According to DFT-r2SCAN, Ba2Sn3S8 (C2/m, No. 12) has a theoretical Eg (direct) of 1.51 eV.